Computed values

a-SiO$_2$ with an OH site density of 4.1 sites/nm², reaction O-H* + Ru(tmm)(CO)3 → O-Ru(CO)3(tmm·H)* (Ru(tmm)(CO)3 = tricarbonyl(trimethylenemethane)ruthenium) at a full inhibitor layer of benzotriazole (bound by benzotriazole + OH* → C6H4N3* + H2O; 2.1 per nm²), in-plane cell area 1.45 nm², pressure of the gas 10 Pa by transition-state theory on optB88-vdW//r2SCAN+rVV10 (remark: not checked against measurements; one patch of a glass that a learned potential made; the product can fall back, so it assumes a further step that takes 1 s; the slab has a lower form; with estimated vibrations) => log10(r$_{net}$ / s⁻¹) per site at 150 °C, competing reactions neglected -7.4, log10(r$_{net}$ / s⁻¹) per site at 250 °C, competing reactions neglected -6.8, log10(r$_{net}$ / s⁻¹) per site at 350 °C, competing reactions neglected -7.8
amorphous Si3N4 with 4.3 NH2 and 4.3 NH per nm², carrying the product of Ru(tmm)(CO)3 → Ru(tmm)(CO)2* + CO, reaction Ru(tmm)(CO)2* + H2 → RuH(CO)2(tmm·H)* (and then RuC6H8O2 leaves to the gas), in-plane cell area 1.16 nm², pressure of the gas 10 Pa by transition-state theory on optB88-vdW//r2SCAN+rVV10 (remark: not checked against measurements; an upper limit; its edge-sharing tetrahedra may be unusually reactive; one patch of a glass that a learned potential made; the slab has a lower form) => log10(r$_{net}$ / s⁻¹) per site at 150 °C, competing reactions neglected -6.7, log10(r$_{net}$ / s⁻¹) per site at 250 °C, competing reactions neglected -4.7, log10(r$_{net}$ / s⁻¹) per site at 350 °C, competing reactions neglected -3.3, log10(r$_{net}$ / s⁻¹) per site at 450 °C, competing reactions neglected -2.3